Calculated properties

Compound; Case; Theory; Remark; s-electron gain inside the atomic sphere vs. the same atom with no defect
amorphous InGaZnO4 of low density (5.53 g/cm³); "Ga atom (with a share of the trapped electrons; neighbours O at 1.92, 1.92 and 1.96 Å; nearest metal Zn at 2.51 Å; 1.74 Å from the defect) at an O vacancy (charge 0; the missing O was bonded to 1 In, 2 Ga and 1 Zn; nearest metals Zn at 1.5 Å, Ga at 1.7 Å, Ga at 2.3 Å, In at 2.4 Å and Ga at 3.7 Å)"; r2SCAN; a learned potential made the glass; 0.10